DFT results

Crystal  Space group  Case  Method  Remark  Result
cubic diamond (C)  -  Hf at a substitutional site (Hf(C)), charge +1, spin 1/2, about Cs symmetry, nucleus: C with 3 C at 1.46 to 1.53 Å and 1 Hf at 1.89 Å, with the most spin, mean of 2 alike  HSE06 hybrid DFT  -  ¹³C hyperfine A-tensor eigenvalue closest to zero 4.15 MHz; ¹³C hyperfine principal value A_2 (intermediate in magnitude) 4.47 MHz; ¹³C hyperfine tensor eigenvalue with the largest absolute value 105 MHz; part of the ¹³C hyperfine constant a_iso due to core-electron spin polarization -39.9 MHz
amorphous multicomponent oxide with In, Ga and Zn cations in a mole ratio of 1:1:4  -  O atom (bonded to 2 In and 2 Zn; 2.92 Å from the defect) at interstitial H (charge -1; as H on metal; nearest metals Zn at 1.6 Å, Zn at 1.7 Å, Ga at 3.0 Å, Ga at 3.1 Å and Zn at 3.6 Å)  r2SCAN meta-GGA  such values missed their lab check; a learned potential made the glass; usually not the lowest form at this charge  nuclear quadrupole coupling constant C_Q of ¹⁷O -1.92 MHz; quadrupolar asymmetry 0.39
diamond cubic Si  Fd-3m  Bi on Si's site next to C on Si's site, charge 0, spin 1/2, about C3v symmetry, nucleus: Si with 4 Si at 2.35 to 2.36 Å, 8.14 Å from the atom with the most spin, mean of 3 alike  PBEsol on HSE06 geometries  -  ∫(ρ↑ − ρ↓) dV over the atom's Voronoi cell 0.015 electrons
GaN (0001) face bearing H2O on one in four first-layer Ga atoms and OH on all the others  -  etch step *Ga + *OH + HBr(g) → *Ga-Br + H2O(g) (HBr turning OH into H2O), 1.05 nm² supercell  RPBE//r2SCAN+rVV10  not checked against measurements; other bonds change too; the polar slab has an unscreened field; the surface is metastable, as it has a lower form  reaction energy ΔE = E(separated products) − E(separated reactants) -0.22 eV; reaction energy with products still adsorbed, relative to the separated reactants 0.40 eV
vapor-phase conversion of Pt(CH3)2(CO) into PtH(CH3)2Br(CO) via HBr oxidative addition  -  -  PBE0-D3(BJ)//ωB97X-D3(BJ)  the same calculation in ωB97M-V missed its lab check on transition metals' reaction enthalpies; a species has a lower, rearranged form  Δ_rH(298 K) -64.7 kJ mol⁻¹
GaP  -  vacancy–O complex (V(Ga)–O(P)), charge state 0, S = 1, approximately C_3v symmetry  DD-PBE0 on HSE06 geometries  such values missed their lab check; not corrected for spin contamination  ZFS parameter D (spin-spin only) 764 MHz; magnitude of the transverse zero-field splitting from dipolar spin-spin coupling alone 0.00 MHz
amorphous ternary oxide containing indium and gallium in a mole ratio of 3 to 1  -  In atom (bonded to 6 O at 2.12 to 2.52 Å), pristine structure from quench run 8  r2SCAN meta-GGA  such values missed their lab check, which had only other elements; a learned potential made the glass  ¹¹⁵In quadrupolar coupling constant C_Q 258 MHz; quadrupolar asymmetry 0.11
bare Re(0001)  -  ordered monolayer of the phosphonic acid C10H6F17O3P (R-PO(OH)2 → RPO3H* + ½ H2, R = 1H,1H,2H,2H-perfluorodecyl), 3.81 molecules per nm², 1 per cell  r2SCAN+rVV10 on rev-vdW-DF2 geometries  not checked against measurements  average reaction energy per adsorbate (uncoated surface and gas as reference, negative = favourable) -3.38 eV; work function Φ of the uncoated substrate 5.18 eV
MgO  Fm-3m  As on O's site, neutral, 1 unpaired electron  PBEsol (partly with r2SCAN force constants) + T-matrix  not checked against measurements; leaves out scattering by the defect's spin or reorientation; sensitive to a small gap between the defect's levels  first (lowest) phonon-scattering resonance frequency, from phase shifts, whether sharp or broad 4.2 THz
cubic In2O3  -  oxygen–indium divacancy (V(O)–V(In)), on In bonded to 6 O at 2.19 Å on average, magnetization 2 μB per cell at charge +3 and 1 μB per cell at charge +2  HISS  the same atoms are lower as another defect; the host itself traps this carrier about as well; this method missed its lab check  charge-state transition level (3+/2+) referenced to the VBM 0.87 eV; charge-state transition level (3+/2+) under the CBM 2.68 eV
near-interface N_O in an a-HfO2/a-InGaZn4O7 stack  -  mixed Hf/Zn coordination (3 Hf, 1 Zn), 2.8 Å inside a-HfO2 from interface 2  HSE06 hybrid DFT  one site in one model; includes a wider rearrangement of the stack; not converged with the cell's size; this method missed its lab check; includes rebonding  vertical charge transition level above the VBM of amorphous InGaZn4O7 (charge +1 → +2) 0.26 eV; E_rel (q: +1 → +2, after the vertical transition) 1.69 eV; mass-weighted structural difference between the equilibrium geometries in charge states +2 and +1 25.8 amu^½ Å
HfO2(-111) (monoclinic, hydroxylated, 2.3 terminal OH nm⁻² + 2.3 bridging OH nm⁻²)  -  surface Hf atom (bonded to 6 O, and to Br of the adsorbate; 1.6 Å below the adsorbate-free surface's top heavy atom; one of 3 alike) beside reacted SiBr4 (split into Br3Si (on Hf and O) and Br (on Hf)), surface concentration Γ = 0.76 nm⁻²  r2SCAN ΔSCF on r2SCAN+rVV10 geometries  its lab check passed, but had no case like this; other products may be lower; less sure for a transition metal in a compound  ΔBE(Hf 4f7/2) vs. the substrate peak 0.28 eV; Hf 4f7/2 core-level shift excluding final-state screening, relative to the same line of the substrate 0.24 eV; relaxation contribution to the Hf 4f7/2 chemical shift with respect to the substrate peak 0.04 eV